First-principles data

[DFT-r2SCAN] 6H-Ba3EuRu2O9, T/K = 300: a-axis phonon thermal conductivity κph = 1.2 W/mK, κL along b = 1.2 W/mK, κL along c = 1.1 W/mK
[DFT-r2SCAN] BiCd2SbO6 [R3], at 300 K: phonon thermal conductivity = 2.7 W/mK, isotopically pure lattice thermal conductivity = 2.7 W/mK, polycrystalline lattice thermal conductivity (100 nm grain size) = 1.9 W/mK, lattice contribution to the thermal diffusivity = 1.1 mm²/s, volumetric specific heat at constant volume = 2.47 MJ/(m³ K), heat-capacity-weighted anharmonic linewidth-to-frequency ratio in percent = 4.3